Simulation summary

Calculations on the recoil ejection of HCl from the surface of α-cristobalite SiO2(101) with 4.9 single silanols per nm², then modified (added HCl: 4.9 per nm²) (kick along the outward normal to the group HCl as a whole, which has no covalent bonds to the surface and whose H lies 0.34 Å below the highest atom, 1.63 nm² cell at 0 K) with r²SCAN molecular dynamics (remark: not checked against measurements; the threshold for a recoil of one of its atoms alone could be quite different) yield an Eth for recoil ejection of 0.651 eV and a recoil threshold in units of the frozen-atom removal energy of 1.08. With r²SCAN molecular dynamics, we obtain for the recoil ejection of Si from the surface of restructured bare β-Si3N4(0001) surface (Si recoil at polar 25° from the outward normal, random open azimuth, Si 0.66 Å below the topmost atom with 3 bonds to surface N atoms, 1.50 nm² slab cell, 0 K) (remark: not checked against measurements) a threshold recoil energy for ejection of Si as SiN of 19.2 eV. Calculations on the recoil ejection of HfCl4 from the surface of initially bare amorphous HfO2, then modified (O replaced by 2 Cl: 5.0 per nm²) (kick along the outward normal to the group HfCl4 as a whole with ligands that it shared with its neighbours, which has 1 Hf-O, 1 Hf-Cl and 1 Cl-Hf bonds to the surface and whose Hf lies 1.94 Å below the highest atom, 1.19 nm² cell at 0 K) with r²SCAN molecular dynamics (remark: not checked against measurements; may be off, as the trajectory didn't conserve energy well; a learned potential made the glass; the threshold for a recoil of one of its atoms alone could be quite different) yield an Eth for recoil ejection of 2.49 eV and a recoil threshold in units of the frozen-atom removal energy of 0.64. With r²SCAN molecular dynamics, we obtain for the recoil ejection of MgF from the surface of (100) surface of MgO, initially bare, where 5.7 O per nm² are each replaced by 2 F (kick along the outward surface normal applied to MgF as a unit, bridging ligands included, 1 Mg-O, 3 Mg-F and 2 F-Mg surface bonds, Mg 0.16 Å beneath the topmost atom, 1.41 nm² supercell, T = 0 K) (remark: not checked against measurements; the threshold for a recoil of one of its atoms alone could be quite different) an Eth for recoil ejection of 16.4 eV and a recoil threshold in units of the frozen-atom removal energy of 1.63. Calculations on the recoil ejection of Cu from the surface of surface obtained by adding 9.1 O atoms per nm² to bare Cu(111) (outward normal recoil of Cu (6 Cu-Cu, 2 Cu-O surface bonds, depth 0.75 Å below the top atom), cell area 0.66 nm², 0 K) with r²SCAN molecular dynamics (remark: this method missed its lab check on differences between elements' cohesive energies; may be off, as the trajectory didn't conserve energy well) yield an Eth for recoil ejection of 7.61 eV and a recoil threshold in units of the frozen-atom removal energy of 1.36. With r²SCAN molecular dynamics, we obtain for the recoil ejection of NH2 from the surface of AlN(10-10) fully terminated with NH2 on the top Al atoms and H on the top N atoms, one per atom (entire NH2 fragment knocked perpendicularly away from the surface, initially held by 1 N–Al bond with its N atom 0.77 Å lower than the highest atom, lateral cell area 0.93 nm², 0 K) (remark: not checked against measurements; the threshold for a recoil of one of its atoms alone could be quite different) an Eth for recoil ejection of 5.24 eV and a recoil threshold in units of the frozen-atom removal energy of 1.12. With r²SCAN molecular dynamics, we obtain for the recoil ejection of O from the surface of reconstructed F-terminated a-Al2O3 surface (O recoil perpendicular to and away from the surface, site 2.28 Å below the outermost atom, 2 O–Al surface bonds, cell area 1.11 nm², 0 K) (remark: not checked against measurements; a learned potential made the glass) an Eth for recoil ejection of 10.7 eV and a recoil threshold in units of the frozen-atom removal energy of 1.16. With r²SCAN molecular dynamics, we obtain for the recoil ejection of SiI from the surface of dimerized Si(100) (2×1) carrying 3.4 I atoms/nm² on former H sites of an adlayer of one H per dimer atom (center-of-mass impulse on SiI along the outward normal, with its Si atom 2.27 Å below the highest atom and 3 Si-Si bonds to the substrate, cell area 1.18 nm², T = 0 K) (remark: this method missed its lab check on differences between elements' cohesive energies; a weaker kick already tears the group apart; the threshold for a recoil of one of its atoms alone could be quite different) a threshold recoil energy (at which the Si leaves as Si) of 30.4 eV. Calculations on the recoil ejection of AlF from the surface of surface obtained by adding 7.3 F atoms per nm² to bare Al(111) (AlF launched as a whole along the outward normal, its Al having 3 bonds to surface F and lying 1.58 Å below the outermost atom, 0.83 nm² surface cell, T = 0 K) with r²SCAN molecular dynamics (remark: this method missed its lab check on differences between elements' cohesive energies; the threshold for a recoil of one of its atoms alone could be quite different) yield an Eth for recoil ejection of 9.19 eV and a recoil threshold in units of the frozen-atom removal energy of 1.34.